RbScGaF7 (Imma, no. 74) was studied in mBEEF (remark: doubtful), where its electron effective mass equals 0.82 m_e.

Within HSE06 hybrid DFT, Na2ZnSnSSe3 (Cm, no. 8) is found to have an electron effective mass of 0.21 m_e.

LiAgTlAlS4 (I-4, no. 82) was studied in HSE06 hybrid DFT, where its electron effective mass equals 0.34 m_e.

Within DFT (PBEsol), Si3C4 (C2/m, no. 12) (+4.5% shear strain between [100] and [010]) is found to have an electron effective mass of 0.37 m_e.

Within DFT-LDA, MoCl6 (P-31m) (at 2 GPa) is found to have an electron effective mass of 0.74 m_e.

Within rSCAN, β-silver gallate (+1% biaxial strain in the (100) plane) is found to have an electron effective mass of 0.22 m_e.

In experiments on Kr (solid, Fm-3m) at ambient pressure, the electron mass is 0.5 m_e (from Wannier series of methyl iodide impurity, impurity absorption spectra). Within r²SCAN+D3(BJ), Kr (Fm-3m) (at 6 GPa) is found to have an electron effective mass of 0.36 m_e.

KNaPH (P3m1, no. 156) was studied in HSEsol, where its electron effective mass equals 0.28 m_e.

Within r2SCAN meta-GGA, In2Ga4AlAs7 (R3m, no. 160) is found to have an electron effective mass of 0.04 m_e.

AlN (aluminium nitride) (Fm-3m, no. 225) was studied in DFT (PBEsol), where its electron effective mass equals 0.39 m_e.

Experiment gives SiC (P63mc) an electron mass of 0.69 m_e (6H). Within SCAN, 6H-SiC (P63mc) is found to have an electron effective mass of 0.54 m_e.

Within DFT (PBEsol), SrNa2S2 (I4/mmm, no. 139) is found to have an electron effective mass of 0.24 m_e.

SnW2O8 (P-3m1, no. 164) was studied in r²SCAN+rVV10 (remark: doubtful), where its electron effective mass equals 2.15 m_e.

Ag3SO4F (P-43m, no. 215) was studied in DFT-LDA, where its electron effective mass equals 0.40 m_e.

Within DFT-LDA, Pb4Bi4Se5Te5 (Pm, no. 6) is found to have an electron effective mass of 0.15 m_e.

Within vdW-DF3-opt1, wurtsalt ZnZrN2 is found to have an electron effective mass of 1.54 m_e.